At the r²SCAN level, a (011)-oriented orthorhombic AuSnIrS3 surface (Cmcm) (outermost layer S, subsurface S and SnS) shows an isotropic surface stress f (tensile positive) of 0.4 N/m.
At the r²SCAN level, the (100) surface of Pd5GaAs (P4/mmm) (ending in half a plane of Pd2Ga over Pd3As) shows an isotropic surface stress f (tensile positive) of 0.8 N/m.
According to r²SCAN, the (010) surface of Cu2GaSe2S (Cc) (ending in Cu over GaSeS) has an isotropic surface stress f (tensile positive) of 0.4 N/m.
According to r²SCAN, a (001)-oriented tetragonal Ti2Ni2GaSb surface (I-42d) (outermost layer a half layer of Ni, subsurface Ti) has an isotropic surface stress f (tensile positive) of 1.8 N/m.
At the r²SCAN level, a (110)-oriented AuCu3-type YIn3 surface (outermost layer a half layer of In, subsurface YIn) shows an isotropic surface stress f (tensile positive) of 1.1 N/m.
According to r2SCAN+rVV10, the (1-11) surface of AgP15 (P-1) (ending in 3 P over 3 P and 3 P) has an isotropic surface stress f (tensile positive) of 0.0 N/m.
At the r²SCAN level, the (100) facet of silver hollandite (AgMn4O8) (outermost layer a half layer of Ag, subsurface O) shows an isotropic surface stress f (tensile positive) of 1.0 N/m.
According to r2SCAN+rVV10, a (110)-oriented cubic BiPdTe surface (P213) (outermost layer a half layer of Te, subsurface BiPd2Te) has an isotropic surface stress f (tensile positive) of 1.3 N/m.
According to r²SCAN, a (110)-oriented Heusler Ni2MnSb surface (outermost layer Ni2MnSb, subsurface Ni2MnSb) has an isotropic surface stress f (tensile positive) of 2.8 N/m.
At the r²SCAN level, a (01-12)-oriented rhombohedral LaMg2Ni9 surface (R-3m) (outermost layer 3 Ni, subsurface Mg) shows an isotropic surface stress f (tensile positive) of 0.9 N/m.
According to r²SCAN, the (101) surface of HoTi2Ga4 (I4/mmm) (ending in 2 Ga over Ti) has an isotropic surface stress f (tensile positive) of 1.1 N/m.
At the r2SCAN+rVV10 level, a (116)-oriented tetragonal BaPt2P surface (I41/amd) (outermost layer a half layer of Pt, subsurface BaPtP) shows an isotropic surface stress f (tensile positive) of 1.5 N/m.
According to r2SCAN+rVV10, a (001)-oriented tetragonal AgCd2InS4 surface (I-42m) (outermost layer a half layer of Cd, subsurface 2 S) has an isotropic surface stress f (tensile positive) of 0.1 N/m.
According to r²SCAN, the (001) surface of FePt2Cu (P4/mmm) (ending in half a plane of FeCu over 2 Pt) has an isotropic surface stress f (tensile positive) of 1.0 N/m.
At the r2SCAN+rVV10 level, a (101)-oriented tetragonal PrSbTe surface (P4/nmm) (outermost layer Te, subsurface Sb) shows an isotropic surface stress f (tensile positive) of 1.3 N/m.
At the r²SCAN level, a (11-20)-oriented hexagonal BaTiO3 surface (P63/mmc) (outermost layer a half layer of O, subsurface O) shows an isotropic surface stress f (tensile positive) of -0.5 N/m.